formula; symmetry; case; functional; remark; κ_lat(300 K) at a defect concentration of 1×10¹⁷ cm⁻³ [W/m·K]; 300 K lattice thermal conductivity at a defect density of 1E18 cm-3 [W/m·K]; lattice heat conductivity for 1 × 10¹⁹ defects per cubic centimeter at 300 K [W/m·K]; lattice thermal conductivity κ_L (300 K, 1e20 defects/cm³) [W/m·K]; lattice thermal conductivity (LTC) with 1 × 10^21 defects/cm^3 at T = 300 K [W/m·K]
rutile GeO2; P42/mnm; vacancy on Ge's site, charge -4, no free-carrier scattering, averaged over directions; HSE06 (partly with r²SCAN force constants) + T-matrix and Boltzmann transport; "the same calculation in r2SCAN missed its lab check on dopants that give free carriers; the defect's scattering is probably a little low; the change in the bonds probably reaches beyond the atoms calculated; a lower structure may have been missed; this charge state may not be the stable one"; 52.4; 52.1; 49.0; 34.4; 14.3